Calculated properties

## TaNb$_{8}$ (No. 139), $\mathrm{V_{Nb}}^{0}$ defect (next to 8 Nb), 27-atom cell
GGA-PBEsol results
density of states N(E) averaged over approximately E$_{F}$ ± 0.4 eV: 1.317 states/eV per atom

## Ti$_{6}$GeSi$_{2}$ (No. 157), $\mathrm{V_{Ge}}^{0}$ defect, 54-atom cell
r²SCAN results
density of states N(E) averaged over approximately E$_{F}$ ± 0.4 eV: 0.684 states/eV per atom

## Sr$_{2}$YRh$_{4}$Sb$_{3}$ (No. 115), $\mathrm{V_{Sr}}^{0}$ defect, 30-atom cell
GGA-PBEsol results
remark: doubtful: the average over energy may be far from the value at the Fermi level itself, and can even change the other way
density of states N(E) averaged over approximately E$_{F}$ ± 0.4 eV: 0.648 states/eV per atom

## VCo$_{2}$Ga$_{3}$ (No. 123), $\mathrm{Si_{Ga}}$ defect (13-fold site), 1 in 12
r²SCAN results
density of states N(E) averaged over approximately E$_{F}$ ± 0.4 eV: 0.525 states/eV per atom
spin polarization near the Fermi level: 6.94 %
total magnetic moment per cell: 4.032 μ_B
maximum atom-resolved spin moment: 0.691 μ_B

## tricopper silicide (Cu$_{3}$Si) (No. 59), $\mathrm{Cu_{Si}}^{0}$ defect, 32-atom cell
r²SCAN results
density of states N(E) averaged over approximately E$_{F}$ ± 0.4 eV: 0.271 states/eV per atom

## Al$_{3}$BN$_{2}$P$_{2}$ (No. 156), $\mathrm{V_{N}}^{0}$ defect (next to 1 B), 32-atom cell
r²SCAN results
density of states N(E) averaged over approximately E$_{F}$ ± 0.4 eV: 0.132 states/eV per atom

## Ca2TiPd3Sb4 (C222)
AM05 results
density of states N(E) averaged over approximately E$_{F}$ ± 0.4 eV: 0.491 states/eV per atom
spin polarization near the Fermi level: 4.67 %
maximum atom-resolved spin moment: 0.150 μ_B

## Ti$_{2}$ZnN MAX phase, $\mathrm{Hg_{Zn}}$ defect, 12.5% Hg
GGA-PBEsol results
density of states N(E) averaged over approximately E$_{F}$ ± 0.4 eV: 0.537 states/eV per atom